First-principles data

Formula & Symmetry & Method & Result \\
\hline
Hf2Ti2CN3 & R-3m & r2SCAN meta-GGA & density ρ 9.748 g/cm^3; mean distance to the closest neighbouring atom 2.198 Å; unit cell dimension a 3.139 Å; length of lattice vector c 30.35 Å; mean Ti-site bond distance (CN = 6) 2.173 Å \\
hexagonal Ca$_{2}$Y$_{2}$CSb$_{2}$ & No. 187 & DFT (PBEsol) & density ρ 4.323 g/cm^3; mean distance to the closest neighbouring atom 2.738 Å; unit cell dimension a 4.326 Å; length of lattice vector c 12.17 Å; mean Sb-site bond distance (CN = 6) 3.078 Å \\